Calculated properties

We ran DFT (r2SCAN) on hexagonal Sn2PbIr2 [P6_3/mmc] and found that its density is 12.91 g/cm3, its crystal binding energy relative to isolated atoms is 4.85 eV atom⁻¹ and its N(E_F) is 0.33 per eV per atom.
When tetragonal SnMg2Tm [P4/mmm] is calculated with r2SCAN+rVV10, the density is 6.09 g/cm3, the formation energy with respect to competing phases is 32 meV atom⁻¹ and the N(E_F) is 0.29 per eV per atom.
When orthorhombic In6Ni3La [Pmmn] is calculated with DFT (r2SCAN), the density is 8.29 g/cm3, the formation energy with respect to competing phases is 13 meV atom⁻¹, the crystal binding energy relative to isolated atoms is 3.59 eV atom⁻¹ and the N(E_F) is 0.42 per eV per atom.
We ran DFT (r2SCAN) on rhombohedral Os3Te8 [R-3] and found that its density is 9.60 g/cm3, its formation energy with respect to competing phases is 89 meV atom⁻¹, its crystal binding energy relative to isolated atoms is 3.90 eV atom⁻¹ and its N(E_F) is 0.53 per eV per atom.
We ran DFT-PBEsol on Hf36SnSi17C18 [P-6m2] and found that its density is 10.95 g/cm3, its formation energy with respect to competing phases is 94 meV atom⁻¹ and its N(E_F) is 0.36 per eV per atom.
We ran DFT (r2SCAN) on orthorhombic Ni4Hf3Ge2Si2 [Immm] and found that its density is 10.31 g/cm3, its formation energy with respect to competing phases is -16 meV atom⁻¹, its crystal binding energy relative to isolated atoms is 5.79 eV atom⁻¹ and its N(E_F) is 0.22 per eV per atom.
We ran DFT (r2SCAN) on orthorhombic In3Sr7O2 [Cmmm] and found that its density is 4.80 g/cm3, its formation energy with respect to competing phases is 6 meV atom⁻¹, its crystal binding energy relative to isolated atoms is 3.43 eV atom⁻¹ and its N(E_F) is 0.32 per eV per atom.
We ran DFT (r2SCAN) on tetragonal Ru2YP2 [I4/mmm] and found that its density is 7.54 g/cm3, its formation energy with respect to competing phases is -26 meV atom⁻¹, its crystal binding energy relative to isolated atoms is 5.83 eV atom⁻¹ and its N(E_F) is 0.38 per eV per atom.